Simulation summary

monoclinic C$_{26}$H$_{39}$Cl$_2$N$_2$O$_4$Y (space group #5); r²SCAN+rVV10; shear modulus: 4.7 GPa; Young's modulus: 12.5 GPa; Poisson ratio: 0.33; density: 1.52 g/cm³; hydrostatic bulk modulus: 11.8 GPa; universal anisotropy index: 0.78
tetragonal ordered Ba$_3$In$_{0.5}$Al$_{0.5}$ (space group #139); r²SCAN; shear modulus: 8.2 GPa; Young's modulus: 20.3 GPa; Poisson ratio: 0.23; density: 3.84 g/cm³; hydrostatic bulk modulus: 12.5 GPa; universal anisotropy index: 0.23
monoclinic In$_2$Mg$_3$Ba$_2$ (space group #12); r²SCAN; shear modulus: 16.3 GPa; Young's modulus: 40.9 GPa; Poisson ratio: 0.26; density: 4.18 g/cm³; hydrostatic bulk modulus: 27.5 GPa; universal anisotropy index: 0.56
monoclinic PtMgSi$_2$ (space group #11); r²SCAN; shear modulus: 41.5 GPa; Young's modulus: 112 GPa; Poisson ratio: 0.34; density: 6.86 g/cm³; hydrostatic bulk modulus: 113 GPa; universal anisotropy index: 1.5
cubic NaAt (space group #225); r²SCAN+rVV10; shear modulus: 9.6 GPa; Young's modulus: 24.3 GPa; Poisson ratio: 0.26; density: 5.42 g/cm³; hydrostatic bulk modulus: 17.2 GPa; universal anisotropy index: 0.68
Ba6Pt2As (space group C2/m); r²SCAN+rVV10; shear modulus: 6.1 GPa; Young's modulus: 16.0 GPa; Poisson ratio: 0.31; density: 5.09 g/cm³; hydrostatic bulk modulus: 12.4 GPa; universal anisotropy index: 2.4
tetragonal SnIrSc$_2$ (space group #123); r²SCAN; shear modulus: 42.1 GPa; Young's modulus: 111 GPa; Poisson ratio: 0.32; density: 8.46 g/cm³; hydrostatic bulk modulus: 101 GPa; universal anisotropy index: 0.60
La4PS3 (space group Pm-3m); r²SCAN+rVV10; shear modulus: 47.2 GPa; Young's modulus: 120 GPa; Poisson ratio: 0.27; density: 5.49 g/cm³; hydrostatic bulk modulus: 85.5 GPa; universal anisotropy index: 1.6
MgZr3N (space group Pmmm); r²SCAN; shear modulus: 41.8 GPa; Young's modulus: 110 GPa; Poisson ratio: 0.32; density: 5.42 g/cm³; hydrostatic bulk modulus: 101 GPa; universal anisotropy index: 6.5
tetragonal ZrInTe (space group #139); r²SCAN; shear modulus: 48.7 GPa; Young's modulus: 123 GPa; Poisson ratio: 0.26; density: 7.63 g/cm³; hydrostatic bulk modulus: 85.2 GPa; universal anisotropy index: 0.47
orthorhombic PtBiAgS$_3$ (space group #19); r²SCAN; shear modulus: 16.5 GPa; Young's modulus: 43.8 GPa; Poisson ratio: 0.33; density: 7.68 g/cm³; hydrostatic bulk modulus: 39.2 GPa; universal anisotropy index: 1.6
rhombohedral Ni$_8$FeY$_3$ (space group #166); r²SCAN; shear modulus: 57.5 GPa; Young's modulus: 152 GPa; Poisson ratio: 0.32; density: 7.63 g/cm³; hydrostatic bulk modulus: 139 GPa; universal anisotropy index: 0.15
IrSi3P3 (space group P21); r²SCAN; shear modulus: 99.9 GPa; Young's modulus: 244 GPa; Poisson ratio: 0.22; density: 5.26 g/cm³; hydrostatic bulk modulus: 144 GPa; universal anisotropy index: 0.30
hexagonal Pt$_6$WNb (space group #187); r²SCAN; shear modulus: 112 GPa; Young's modulus: 296 GPa; Poisson ratio: 0.33; density: 19.4 g/cm³; hydrostatic bulk modulus: 286 GPa; universal anisotropy index: 0.27
Ta6Ga5 (space group P63/mmc); r²SCAN; shear modulus: 91.5 GPa; Young's modulus: 234 GPa; Poisson ratio: 0.28; density: 12.8 g/cm³; hydrostatic bulk modulus: 176 GPa; universal anisotropy index: 0.14
tetragonal Co$_2$Y$_5$Si (space group #140); r²SCAN; shear modulus: 28.7 GPa; Young's modulus: 74.7 GPa; Poisson ratio: 0.30; density: 5.20 g/cm³; hydrostatic bulk modulus: 62.6 GPa; universal anisotropy index: 1.1
tetragonal MnTa$_4$Si (space group #124); r²SCAN; shear modulus: 114 GPa; Young's modulus: 288 GPa; Poisson ratio: 0.27; density: 13.8 g/cm³; hydrostatic bulk modulus: 207 GPa; universal anisotropy index: 0.11
Sc3RhAl2 (space group P4/mmm); r²SCAN; shear modulus: 42.2 GPa; Young's modulus: 111 GPa; Poisson ratio: 0.31; density: 4.40 g/cm³; hydrostatic bulk modulus: 97.3 GPa; universal anisotropy index: 3.3
monoclinic CuNiCa$_2$ (space group #11); r²SCAN; shear modulus: 23.1 GPa; Young's modulus: 58.8 GPa; Poisson ratio: 0.27; density: 3.74 g/cm³; hydrostatic bulk modulus: 42.9 GPa; universal anisotropy index: 0.34
NbW2 (space group Fmmm); r²SCAN; shear modulus: 113 GPa; Young's modulus: 296 GPa; Poisson ratio: 0.32; density: 15.5 g/cm³; hydrostatic bulk modulus: 267 GPa; universal anisotropy index: 0.18
tetragonal InPdMg$_6$ (space group #123); r²SCAN; shear modulus: 23.3 GPa; Young's modulus: 61.0 GPa; Poisson ratio: 0.31; density: 3.80 g/cm³; hydrostatic bulk modulus: 53.7 GPa; universal anisotropy index: 2.8
tetragonal Ni$_6$MnTa (space group #123); r²SCAN; shear modulus: 101 GPa; Young's modulus: 262 GPa; Poisson ratio: 0.29; density: 10.5 g/cm³; hydrostatic bulk modulus: 210 GPa; universal anisotropy index: 0.77
Ca2YCu2Al7 (space group R-3m); r²SCAN; shear modulus: 56.8 GPa; Young's modulus: 137 GPa; Poisson ratio: 0.21; density: 3.58 g/cm³; hydrostatic bulk modulus: 78.3 GPa; universal anisotropy index: 0.05
tetragonal CuRhNi$_2$ (space group #139); r²SCAN; shear modulus: 86.8 GPa; Young's modulus: 229 GPa; Poisson ratio: 0.32; density: 10.1 g/cm³; hydrostatic bulk modulus: 211 GPa; universal anisotropy index: 1.0